Computed values

Within DFT (PBEsol), In4HgTe3 (P2/c) is found to have a bulk modulus K of 40 GPa. Within AM05, a (10-10) slab of La3In2Ge (approximately 9 Å thick, indexed in the unit cell of the ordered structure) is found to have a work function φ of 2.62 eV. tetragonal SrAuZn3 (I4mm, #107) was studied in HISS, where its DOS within ~0.2 eV of E_F equals 0.441 states/eV per atom. Within DFT (r2SCAN), the (100) tetragonal EuRhSi3 surface (I4mm, #107) (6.2 Å slab) (remark: doubtful: it includes the strain energy of another functional's geometry) is found to have a γ_surf of 1.16 J/m². Within DFT (PBEsol), monoclinic Cs4CrSe3S (Cm, #8) is found to have a V/N of 38.1 Å3/atom. Within SOGGA11, Mg_Sc (8-fold site) in tetragonal YSc4Ir5 (P4/mmm, #123) (1 out of 16) is found to have a substitution energy of 1.19 eV. Au_Al⁰ in cubic HfAuAl (F-43m, #216) (48-atom host supercell, chemical potentials taken from the elemental phases) was studied in AM05 (remark: doubtful: it includes the strain energy of another functional's geometry), where its defect formation energy equals 1.17 eV. Within DFT (PBEsol), tetragonal MnPd4 (I4/m, #87) (remark: not the ground state) is found to have a DOS within ~0.2 eV of E_F of 1.136 states/eV per atom, a spin polarisation in the vicinity of the Fermi level of 18.42 % and a largest atomic spin magnetic moment of 3.983 μ_B.